DFT results

A surface Si atom (bonded to 3 O, and to O of the adsorbate; 1.0 Å below the adsorbate-free surface's top heavy atom) beside reacted EtCOOH (split into C3H5O2 (on Si) and H (on O)) on dehydrated a-SiO2 (strained, exposed Si sites, 1.4 free OH nm⁻²) (coverage 0.69 per nm²) was studied in r2SCAN+rVV10 (remark: one small patch, and a learned potential made the glass; the surface is metastable, as it has a lower form; other products may be lower), where its length of the shortest silicon–oxygen bond equals 1.62 Å, its d_max(Si–O) equals 1.65 Å and its silicon–oxygen bond distance to the adsorbate equals 1.66 Å.